Computed values

Calculations on Ca2Mn(OH)6 (P21/c, No. 14) with r2SCAN+U (remark: the magnetic order is undecided) yield a magnetic moment of 0.33 μ_B/atom.
With HSE, we obtain for β-Li2TiO3 (C2/c) a magnetic moment of 0.00 μ_B/atom.
With r2SCAN+rVV10, we obtain for NiAs-type MgS a magnetic moment of 0.00 μ_B/atom.
With HSE, we obtain for Ag2SnCl6 (R-3) a magnetic moment of 0.00 μ_B/atom.